| crystal | space group | case | theory | remark | conduction-band effective mass [mₑ] |
|---|---|---|---|---|---|
| NaLiY2S4 (sodium lithium yttrium sulfide) | P1, triclinic | P1 order | GGA-PBEsol | doubtful: it relaxed to a cell whose proportions differ from the given one's by over 8% | 0.45 |
| Ti3N2O3 | Cm | -1% biaxial strain in the (010) plane | GGA-PBE | - | 0.89 |
| C3Si2 | R3m, rhombohedral | +0.5% biaxial strain in the (0001) plane | r2SCAN meta-GGA | - | 0.41 |
| AuCuBrI | Pmm2, orthorhombic | - | PBE+U | - | 0.10 |
| HfGeSi4N8 | Pm, monoclinic | +2.4% biaxial strain in the (001) plane | GGA-PBEsol | - | 0.67 |
| GeSi3O8 | C2/m, monoclinic | - | GGA-PBE | - | 0.42 |
| InGaAl2N4 (indium gallium aluminum nitride) | P-42m, tetragonal | +6.75% shear strain between [110] and [001] | PBE+D3(BJ) | - | 0.20 |
| Pb2SSe | C2/c, monoclinic | - | DFT-LDA | doubtful: the gap is so narrow that the bands may be inverted | 0.11 |
| Pb3SnTi2O9 (lead tin titanium oxide) | Cmmm, orthorhombic | - | LAK | doubtful | 3.68 |
| 2H-MoTe2 | P63/mmc | - | rVV10 | - | 0.54 |
| ScGa2AlO6 (scandium gallium aluminum oxide) | R3, rhombohedral | +1.2% uniaxial strain along [0001] | GGA-PBEsol | - | 0.37 |
| zirconium(IV) bromide (ZrBr4) | P2/c, monoclinic | +3% biaxial strain in the (001) plane, other dimensions held | DFT-LDA | - | 2.37 |
| Al3PAs2 | Imm2, orthorhombic | +1% uniaxial strain along [010] | GGA-PBEsol | - | 0.32 |
| antifluorite potassium bromoplatinate | - | at 2 GPa | DFT-LDA | - | 0.30 |
| InSc2AlN4 (indium scandium aluminum nitride) | P-4m2, tetragonal | -0.75% uniaxial strain along [100] | GGA-PBE | - | 0.31 |
| Sn2HfGeSi2N8 | Pm | - | DFT-LDA | - | 0.32 |
| CsAu2Cl3 (cesium gold chloride) | Cmcm, orthorhombic | - | optB88-vdW | - | 0.67 |
| Sr2HfZrO6 (strontium hafnium zirconium oxide) | Pmm2, orthorhombic | at 12 GPa | optB88-vdW | doubtful | 0.48 |
| Y3Au3Sb4 (yttrium gold antimonide) | I-43d, cubic | +2.4% biaxial strain in the (001) plane, other dimensions held | r2SCAN meta-GGA | doubtful | 0.28 |
| TiSiN2O | Cc, monoclinic | - | GGA-PBEsol | doubtful | 3.73 |
| SnGe3Si2N8 | Pm, monoclinic | - | PBE+D3 | - | 0.30 |
| Cd3F2Br4 | I4/mmm, tetragonal | - | GGA-PBE | - | 0.27 |
| Ge5SiN8 | F-43m, cubic | - | GGA-PBEsol | - | 0.37 |
| HfGe3O8 | Cmmm, orthorhombic | - | GGA-PBE | - | 0.27 |
| ZrHfSiGeO8 | I-4m2, tetragonal | +3.6% biaxial strain in the (001) plane | PBE+rVV10L | - | 2.32 |
| SbTaCl8 | Cmmm, orthorhombic | at 0.5 GPa | optB88-vdW | - | 0.56 |
| LiScBi2O7 | C2 | - | DFT-LDA | - | 0.42 |
| LiPF6 | R-3 | +1% biaxial strain in the (0001) plane | GGA-PBE | - | 0.84 |
| Sn2S3O12 | R-3, rhombohedral | -3% biaxial strain in the (0001) plane | rev-vdW-DF2 | doubtful | 2.98 |
| YSc2In2N5 (yttrium scandium indium nitride) | R-3m, rhombohedral | +1% biaxial strain in the (11-20) plane | GGA-PBE | doubtful | 0.56 |
| BaPbSn2O6 (barium lead tin oxide) | P4/mmm, tetragonal | - | GGA-PBE | - | 0.21 |
| Sc2LuAlO6 | P-6m2 | -3% uniaxial strain along [0001] | GGA-PBEsol | - | 0.62 |